* 4H-SiC (space group P6_3mc), Rh-for-Si substitution, 4H polytype, charge -1, spin 1, on the hexagonal site of Si, about Cs symmetry, nucleus: Si with 4 C at 1.85 to 1.89 Å, 3.08 Å from the atom with the most spin, mean of 2 alike: PBEsol on HSE06 geometries (remark: the ground state is unsure; the isotropic part lacks core polarization) isotropic hyperfine constant a(²⁹Si) -9.60 MHz, axial spin-dipolar term b of the ²⁹Si A-tensor (A∥ = a_iso + 2b) -0.38 MHz